Calculated properties

## WMoSSe3 (P3m1, No. 156), [1-100]–[11-20] shear strain: +4.5%
GFN1-xTB (tight binding) results
hole effective mass m_h* harmonically averaged over directions: 0.692 m_e
energy relative to the unstrained structure: 7.784 meV atom⁻¹
τ_shear: 2.950 GPa

## WO3 (Pm-3m), +1.5% biaxial strain in the (110) plane
SevenNet-0 (machine-learned potential) results
remark: without LO-TO splitting
highest Γ-point phonon frequency: 595 cm-1

## ordered Mg0.625Cd0.375S (P222, No. 16), ε_[100] = -1%, uniaxial
PET-OMAD-S (machine-learned potential) results
average volume per atom: 23.3 Å^3/atom

## YSc3InN5 (R3m, No. 160), [1-100]–[0001] shear strain: +2.25%
DFT-PBEsol results
energy relative to the unstrained structure: 2.094 meV atom⁻¹
τ_shear: 2.478 GPa

## magnesium metasilicate perovskite
DFT-PBEsol results
theoretical lowest direct bandgap: 5.887 eV
measured: MgSiO3 (enstatite, Pbca): band gap 8.8 eV (300 K, normal-incidence specular reflectance)

## NbW2MoSe8 (Pmm2, No. 25), ε_[001] = +1%, uniaxial
rev-vdW-DF2 results
a: 3.335 angstrom
cell parameter along the b axis: 12.89 angstrom
unit-cell parameter c: 5.847 angstrom
volumetric mass density: 7.848 g cm⁻³
mean nearest-neighbour (NN) spacing: 2.553 angstrom
shortest bond length from Se to its first coordination sphere: 2.548 angstrom

## Cu2PbGeS4 (I-4), -2.4% biaxial strain in the (001) plane
DFT-PBEsol results
frequency of the lowest Γ-point optical mode (negative values denote imaginary frequencies): 26.20 cm-1

## PbSnO2, nanosheet, +1% in-plane biaxial strain
PBE0@PBE results
remark: doubtful
ionization energy: 6.60 eV

## Se (elemental selenium) (Pmma, No. 51), ε_biax = -1.2% in the (100) plane
DFT-PBEsol results
theoretical E_gap: 0.00 eV
measured: unstrained Se (P3121): band gap 1.74 eV

## Zn3S2Se (Cm, No. 8), ε_[100] = -1.6%, uniaxial
DFT-r2SCAN results
a: 14.14 angstrom
cell parameter along the b axis: 3.884 angstrom
unit-cell parameter c: 9.290 angstrom
volumetric mass density: 4.587 g cm⁻³
mean nearest-neighbour (NN) spacing: 2.344 angstrom
shortest bond length from Se to its first coordination sphere: 2.411 angstrom

## ordered Sn0.25Ge0.75Se (Pm, No. 6), ε_biax = -3% in the (001) plane
DFT (LDA) results
average volume per atom: 22.0 Å^3/atom

## In2AuGaP4 (Pmm2), -2.4% biaxial strain in the (100) plane
DFT-PBEsol results
average volume per atom: 22.2 Å^3/atom

## SnO2 (stannic oxide), nanosheet, uniaxially strained in-plane by -1%, normal to a shortest lattice vector
DFT-PBEsol results
electron affinity (EA): 5.54 eV

## CoV2 (Fm-3m, No. 225)
DFT-r2SCAN results
average volume per atom: 14.1 Å^3/atom

## half-Heusler lithium zinc phosphide, ε_biax = +1% in the (001) plane
HSE06@PBE results
theoretical E_gap: 1.90 eV
measured: unstrained LiZnP (F-43m): band gap 2.04 eV (direct)

## AlBN2 (P3m1, No. 156), ε_biax = -3% in the (0001) plane, all other strains zero
PET-OMAD-S (machine-learned potential) results
frequency of the lowest Γ-point optical mode (negative values denote imaginary frequencies): 147.3 cm-1

## tetragonal SiS2 (I-42d)
GW (G0W0@PBE) results
theoretical lowest direct bandgap: 4.762 eV

## YHfCu2Si4 (P4mm)
DFT-PBE results
density of states within about 0.2 eV of the Fermi energy: 0.429 states/eV per atom

## ordered Sc0.75Ga0.25N (R-3m, No. 166)
DFT-PBE results
remark: doubtful: it includes the strain energy of another functional's geometry
ΔH_f: -1.63 eV per atom

## Mg2VO4 (Fd-3m, No. 227), ferromagnetic
DFT (LDA) results
ΔH_f: -2.91 eV per atom

## Pd3Ni5 (Pm)
DFT-PBEsol results
density of states within about 0.2 eV of the Fermi energy: 1.964 states/eV per atom
spin polarization around the Fermi energy: -79.30 %
largest atomic spin magnetic moment: 0.791 μB

## Cd6ZnSTe6 (Cm, No. 8), ε_biax = +0.5% in the (100) plane
PET-OMat-S+D3(BJ) (machine-learned potential) results
average volume per atom: 32.3 Å^3/atom

## CuZnO2 (P3m1, No. 156)
optB86b-vdW results
remark: doubtful: it includes the strain energy of another functional's geometry
ΔH_f: -1.04 eV per atom

## ordered Na0.8Li0.2F (I4/mmm, No. 139)
HSEsol results
theoretical E_gap: 8.14 eV